Simulation summary

HSE06 predicts that the (100) surface plane of cubic perovskite CsHgF3 (outermost layer CsF, subsurface HgF2, from the bulk band edges) has a conduction band minimum below the vacuum level of 3.68 eV.

r2SCAN predicts that the (110) surface of YNiSb (space group F-43m) (ending in YNiSb over YNiSb, from the bulk band edges) has a conduction band minimum below the vacuum level of 3.27 eV.

HSE06 predicts that the (010) surface plane of CaCN2 (space group Pnma, no. 62) (outermost layer CaCN2, subsurface CaCN2, from the bulk band edges) has a conduction band minimum below the vacuum level of 0.11 eV.

r2SCAN+rVV10 gives the (011) surface plane of SrS3 (space group Aea2, no. 41) (outermost layer S, subsurface 2 S, from the bulk band edges) a conduction band minimum below the vacuum level of 3.39 eV.